At the HSE06+D3(BJ) level, PuBr3 (Cmcm) shows a largest local magnetic moment (spin contribution) of 4.814 μ_B.
At the HISS level, the Hf_V defect (next to 8 V) in V8Rh (I4/mmm) (1 in every 24 substituted) shows an average DOS within approximately ±0.4 eV of the Fermi level of 0.680 states/eV per atom.
At the HSE06 level, Pt7Cu5 (C2/m) shows an average DOS within approximately ±0.4 eV of the Fermi level of 0.576 states/eV per atom.
At the r2SCAN level, Y6Bi3TeSe2 (010) (C2/m) (12.8 Å slab) shows a work function Φ of 3.20 eV.
According to PBEsol, Sr2ZnPAs (100) (Cmc21) (6.3 Å slab) has a mean NN distance of 2.619 Å, a geometric slab thickness excluding atomic radii of 4.537 Å and a minimum distance between any two atoms of 2.286 Å.
At the r2SCAN level, NbRuGe (11-20) (P-6m2) (6.4 Å slab) shows a work function Φ of 4.51 eV.
According to SevenNet-l3i5 (machine-learned potential), the O_i^{0} defect in ZrPd6Zn (P4/mmm) (32-atom supercell, elemental reference states) has a formation energy of -0.11 eV.
According to TASK, the (11-20) surface of Cd2HgSSe2 (P3m1) (10.6 Å film) has an electron affinity of 3.96 eV.
According to r2SCAN+D4, a freestanding sheet of InSiTe3 (P-31m) (N = 2 layers) has a computed E_gap of 0.95 eV.
According to HSE06, the Sb_Te defect (next to 2 Cd and 2 Zn) in ordered Cd0.5Zn0.5Te (C2) (5.56% Sb doping) has a computed largest gap near E_F of 1.397 eV and a computed energy separation between the highest filled and lowest empty states of 0.000 eV.
At the HSE06 level, Ca substituting for Pt in WPt2 (Immm) (10% Ca) shows an average DOS within approximately ±0.4 eV of the Fermi level of 0.468 states/eV per atom.
According to HSE06, the Zn_Cd defect in Cs3CdBr5 (I4/mcm) (1 in every 4 substituted) has a computed largest gap near E_F of 4.425 eV and a computed energy separation between the highest filled and lowest empty states of 4.425 eV.
According to r2SCAN, ordered Mg0.5Cd0.5O (010) (Pmmn) (4.5 Å slab) has a specific surface energy of 0.81 J/m².
At the LDA+SOC level, RuFeIr4 (110) (Pmmm) (4.4 Å slab) (remark: doubtful: it includes the strain energy of another functional's geometry) shows a specific surface energy of 2.74 J/m².
According to r2SCAN, the Zn_Au defect (14-fold site) in Ca3ScAu4 (P4/mmm) (1 in every 16 substituted) has a substitutional energy of 1.24 eV.
According to PBEsol, Y4Ag2ZnAl (R-3m) has a cell volume per atom of 22.9 A^3/atom.
According to HSE06, Sr2Pt3Sn (R-3m) has an average DOS within approximately ±0.4 eV of the Fermi level of 0.365 states/eV per atom.
At the PET-OMAD-S (machine-learned potential) level, TaNbC (P3m1) shows a ΔH_f of -0.60 eV per atom.
According to r2SCAN, Zn substituting for Mg in MgSn2 (R32) (1 in 8) (remark: doubtful: it includes the strain energy of another functional's geometry) has a substitutional energy of 0.60 eV.
At the HSEsol level, a neutral Sn-on-Zn antisite (next to 2 Sn and 2 Zn) in Sr2Zn5Sn3 (P4mm) (30-atom cell) shows an average DOS within approximately ±0.4 eV of the Fermi level of 0.208 states/eV per atom.
According to PBEsol, Na2CdSiSeS3 (Cm) has a ΔH_f of -0.88 eV per atom.
According to r2SCAN, the (010) surface of LaY2RhPd2Sn3 (Amm2) (19.4 Å film) has a mean NN distance of 2.852 Å, a geometric slab thickness excluding atomic radii of 17.91 Å and a minimum distance between any two atoms of 2.721 Å.
According to SG4, LaTeO4F (110) (C2/m) (11.8 Å slab) has an electron affinity of 5.22 eV.
According to mBEEF, ordered Ba0.5Sr0.5PdP (11-20) (P-3m1) (4.1 Å slab) (remark: doubtful: it includes the strain energy of another functional's geometry) has a specific surface energy of 0.77 J/m².